[DFT-r2SCAN] Mg2Rh5B4 (Fmmm), N substituting for B, 8.33% N: electronic density of states near the Fermi level (within about 0.4 eV) = 0.189 states/eV per atom
[DFT-PBEsol] Mo4GaGeC2 (P-6m2), Zn replacing Ge (ZnGe), 1 in 4: electronic density of states near the Fermi level (within about 0.4 eV) = 0.552 states/eV per atom
[r²SCAN+SOC] Hf3Ti2Ge3 (P6_3/mcm), Si replacing Ge (SiGe), 1 in 12: electronic density of states near the Fermi level (within about 0.4 eV) = 0.524 states/eV per atom
[vdW-DF2] Fe9PtPdNi (Pm), neutral Fe vacancy defect (VFe) (next to 8 Fe, 2 Ni and 2 Pt), 24-atom cell: electronic density of states near the Fermi level (within about 0.4 eV) = 1.307 states/eV per atom, spin polarisation near the Fermi level = -16.51 %, cell spin magnetic moment = 44.85 μB, highest spin moment of any atom = 2.675 μB
[r²SCAN+SOC] rock-salt ErS (remark: not the ground state): electronic density of states near the Fermi level (within about 0.4 eV) = 0.945 states/eV per atom, highest spin moment of any atom = 2.398 μB, maximum absolute m_orb over all atomic sites = 1.800 μB
[DFT-PBEsol] BaAg6P2 (P4/mmm), neutral Ag vacancy defect (VAg) (14-fold site), 36-atom cell (remark: doubtful): electronic density of states near the Fermi level (within about 0.4 eV) = 0.307 states/eV per atom
[r²SCAN+rVV10] RuPtNi2Al4 (P4/mmm), neutral Pt-on-Al antisite (PtAl), 32-atom cell: electronic density of states near the Fermi level (within about 0.4 eV) = 0.359 states/eV per atom
[AM05] Ni6AuAg3In2 (P3m1): electronic density of states near the Fermi level (within about 0.4 eV) = 1.076 states/eV per atom
[HISS] Ti3TaC (C2/m), neutral Ti vacancy defect (VTi) (13-fold site), 30-atom cell: electronic density of states near the Fermi level (within about 0.4 eV) = 0.575 states/eV per atom
[DFT-r2SCAN] V2CSi (P6_3/mmc), neutral Si vacancy defect (Va_{Si}), 32-atom cell: electronic density of states near the Fermi level (within about 0.4 eV) = 0.562 states/eV per atom
[DFT-r2SCAN] Zr2Si (P-62m): electronic density of states near the Fermi level (within about 0.4 eV) = 0.689 states/eV per atom, arithmetic mean of the Voigt and Reuss shear moduli = 76.47 GPa, VRH-averaged elastic modulus E = 191.9 GPa, elastic stiffness c11 = 234.2 GPa, elastic stiffness c12 = 79.48 GPa, elastic stiffness c13 = 90.17 GPa
[DFT-PBEsol] AgCu2GaS4 (Pmn2_1), neutral Ag-on-Ga antisite (AgGa), 32-atom cell: electronic density of states near the Fermi level (within about 0.4 eV) = 0.645 states/eV per atom
[DFT-HSE06] Sr2PtCu3Ge4 (C222), Bi replacing Ge (BiGe) (site 3 of 3), 1 in 12: electronic density of states near the Fermi level (within about 0.4 eV) = 0.340 states/eV per atom
[DFT-HSE06] VTaCSe2, Br replacing Se (Br_{Se}) (next to 3 Ta) in a sheet, 12.5% Br: electronic density of states near the Fermi level (within about 0.4 eV) = 0.218 states/eV per atom
[DFT-r2SCAN] gamma2-Mn5Al8, Hg replacing Al (HgAl) (next to 8 Al and 3 Mn), 1 in 16: electronic density of states near the Fermi level (within about 0.4 eV) = 0.469 states/eV per atom, spin polarisation near the Fermi level = -23.93 %, cell spin magnetic moment = 28.81 μB, highest spin moment of any atom = 3.329 μB
[r²SCAN+SOC] Ti6CSb (R-3), Ge replacing Sb (GeSb), 1 in 4: electronic density of states near the Fermi level (within about 0.4 eV) = 0.719 states/eV per atom
[HSE12s] SrCuSi2 (P2_1/m): electronic density of states near the Fermi level (within about 0.4 eV) = 0.276 states/eV per atom
[HSE06+D3(BJ)] NbSnTe3Se (Pm): electronic density of states near the Fermi level (within about 0.4 eV) = 0.311 states/eV per atom
[DFT (LDA)] Ni2AuSn4 (R-3m), In replacing Au (InAu), 1 in 4: electronic density of states near the Fermi level (within about 0.4 eV) = 0.397 states/eV per atom
[DFT-r2SCAN] ZrTa4C3 (P6_3/mmc), Sn replacing Ta (SnTa) (6-fold site), 12.5% Sn: electronic density of states near the Fermi level (within about 0.4 eV) = 0.486 states/eV per atom
[DFT-PBEsol] Cu2ZnSnSe3Te (Cm), P replacing Te (PTe), 1 in 4: electronic density of states near the Fermi level (within about 0.4 eV) = 0.266 states/eV per atom
[HISS] Rh6Al6SiGe2 (R-3): electronic density of states near the Fermi level (within about 0.4 eV) = 0.301 states/eV per atom, energy relative to the composition-weighted average of Rh2Al2Si and Rh2Al2Ge in their P-3m1 forms = 0.745 meV/atom
[r²SCAN+D3(BJ)+SOC] TiV2Sn (P4_2/mmc), neutral Sn-on-Ti antisite (Sn_{Ti}), 32-atom cell: electronic density of states near the Fermi level (within about 0.4 eV) = 1.110 states/eV per atom
[r²SCAN+D3(BJ)+SOC] Sc4AuZnGa2 (R-3m), neutral Sc-on-Au antisite (ScAu), 32-atom cell: electronic density of states near the Fermi level (within about 0.4 eV) = 0.776 states/eV per atom
[DFT-PBEsol] Sn3Ge8Si3 (Cm), Al substituting for Ge (site 5 of 8), 1 in 16 (remark: doubtful: it relaxed to a cell whose proportions differ from the given one's by over 8%): electronic density of states near the Fermi level (within about 0.4 eV) = 0.134 states/eV per atom
[DFT (LDA)] Sn2Si7C (R3m), neutral C-on-Si antisite (CSi) (site 5 of 7), 40-atom cell: electronic density of states near the Fermi level (within about 0.4 eV) = 0.135 states/eV per atom
[DFT-PBEsol] Sr2Ni3AuSb4 (C222), As replacing Sb (AsSb) (site 1 of 3), 1 in 12: electronic density of states near the Fermi level (within about 0.4 eV) = 0.485 states/eV per atom
[DFT-r2SCAN] Mo3Al8 (C2/m): electronic density of states near the Fermi level (within about 0.4 eV) = 0.168 states/eV per atom
[DFT (LDA)] MgScCo4B4 (P4/mmm), neutral Sc vacancy, 40-atom cell: electronic density of states near the Fermi level (within about 0.4 eV) = 0.394 states/eV per atom
[r²SCAN+rVV10] V7Ru (Im-3m), Nb replacing vanadium (Nb_{V}) (next to 8 V), 1 in 28: electronic density of states near the Fermi level (within about 0.4 eV) = 1.241 states/eV per atom
[DFT-PBEsol] MoGeSi (P4/mmm), Pb replacing Mo (PbMo) (next to 8 Ge and 2 Si), 1 in 8: electronic density of states near the Fermi level (within about 0.4 eV) = 0.355 states/eV per atom
[HISS] Zr5Pt3 (P6_3/mcm), Mo replacing Zr (MoZr) (8-fold site), 1 in 20: electronic density of states near the Fermi level (within about 0.4 eV) = 0.525 states/eV per atom